DFT results

| crystal | symmetry | system | functional | remark | result |
|---|---|---|---|---|---|
| ordered In$_{0.4}$Al$_{0.6}$P | Imm2, No. 44 | biaxial ε$_{∥}$ = +1%, (100) plane | HSE06@PBE | - | calculated band gap 1.90 eV |
| HfSTe | - | sheet | r2SCAN meta-GGA | - | electron affinity 4.58 eV |
| Rb2FCl | P4/mmm | - | DFT (PBEsol) | - | density 3.141 g/cm³; mean distance to the nearest neighbour 3.099 Å; lattice constant a 4.383 Å; lattice constant c 6.202 Å; mean distance from the Rb site to its 6 nearest neighbours 3.100 Å |
| Al2RuFeO6 | R3 | - | r2SCAN meta-GGA | doubtful: the average over energy may be far from the value at the Fermi level itself, and can even change the other way | density of states within about 0.2 eV of the Fermi level 0.572 states/eV per atom; spin polarisation near the Fermi level 55.46 % |
| Sr$_{2}$OBr$_{2}$ | Cmmm, No. 65 | - | r2SCAN meta-GGA | - | mean electron effective mass 0.46 m_e |
| chromium disilicide | I4/mmm, No. 139 | - | AM05 | doubtful | density of states within about 0.2 eV of the Fermi level 0.114 states/eV per atom |
| Y$_{2}$ScNbO$_{7}$ | Cm, No. 8 | - | PW91 | - | calculated band gap 4.19 eV |
| LaAgOSe | P3m1, No. 156 | - | DFT (PBEsol) | without LO-TO splitting | highest zone-center phonon frequency 296 cm-1 |